Sn2SeS3 in Pmc21, on the lattice of Pb2SeS3; PBEsol; density of states N(E) averaged over approximately EF ± 0.4 eV 0.103 states/eV per atom
C12H12Br4CuN2 in P-1, at 8 GPa; LDA; density of states N(E) averaged over approximately EF ± 0.4 eV 0.077 states/eV per atom
cubic Sb1 Te1 Y2 in No. 227; LDA; density of states N(E) averaged over approximately EF ± 0.4 eV 0.397 states/eV per atom
monoclinic Mo2 Se5 Te3 V1 W1 in No. 6, external pressure of 1.5 GPa; mBEEF (remark: doubtful: the average over energy may be far from the value at the Fermi level itself, and can even change the other way); density of states N(E) averaged over approximately EF ± 0.4 eV 0.404 states/eV per atom
hexagonal manganese carbodiimide (MnCN₂) in No. 187, in the unit cell of FeCN₂; OFR2; density of states N(E) averaged over approximately EF ± 0.4 eV 0.340 states/eV per atom; maximum spin magnetic moment on a single atom 3.969 μ_B
monoclinic Ge4 Ni1 Pd1 Pt6 in No. 6; PBEsol; density of states N(E) averaged over approximately EF ± 0.4 eV 0.310 states/eV per atom
tetragonal Ni4 Pt1 in No. 139, treated as non-magnetic; LDA; density of states N(E) averaged over approximately EF ± 0.4 eV 2.066 states/eV per atom; E − E(FM start) 20.68 meV per Ni atom
orthorhombic Cr1 Rh5 V2 in No. 38, ordered, space group Amm2, 100% unlike pairs; PBEsol (remark: not the ground state); density of states N(E) averaged over approximately EF ± 0.4 eV 0.946 states/eV per atom; spin polarisation near the Fermi level -4.17 %; maximum spin magnetic moment on a single atom 1.696 μ_B
tetragonal Ag1 Hg1 La4 Ni8 Sb6 in No. 121; r2SCAN; density of states N(E) averaged over approximately EF ± 0.4 eV 0.540 states/eV per atom
TiW in Cmmm; PBEsol; density of states N(E) averaged over approximately EF ± 0.4 eV 1.240 states/eV per atom; energy per atom referenced to the Fd-3m atomic arrangement 15.61 meV per atom
BaAuSn in Pnma; PBEsol; density of states N(E) averaged over approximately EF ± 0.4 eV 0.577 states/eV per atom; Voigt–Reuss–Hill shear modulus 22.19 GPa; modulus of elasticity (Hill average) 58.17 GPa; E − E(P-6m2) -14.74 meV per atom; Poisson's ratio (Hill) 0.310; longitudinal sound speed in the polycrystalline material 2.976 km s⁻¹
tetragonal Hf1 O4 W1 in No. 113; PBEsol+SOC; density of states N(E) averaged over approximately EF ± 0.4 eV 0.354 states/eV per atom
Ti2As in Pnma; LDA; density of states N(E) averaged over approximately EF ± 0.4 eV 0.865 states/eV per atom
orthorhombic Si4 Ta1 V2 W4 Zr1 in No. 38; optB86b-vdW; density of states N(E) averaged over approximately EF ± 0.4 eV 0.791 states/eV per atom
tetragonal Cd4 Mn1 Rh2 in No. 123; r²SCAN+SOC; density of states N(E) averaged over approximately EF ± 0.4 eV 0.467 states/eV per atom; maximum spin magnetic moment on a single atom 4.118 μ_B; highest atom-resolved orbital moment mL in absolute value 0.010 μ_B
triclinic Au3 Cu1 Ni2 Pt6 Rh4 in No. 1; HISS; density of states N(E) averaged over approximately EF ± 0.4 eV 0.355 states/eV per atom; spin polarisation near the Fermi level -39.60 %; maximum spin magnetic moment on a single atom 1.392 μ_B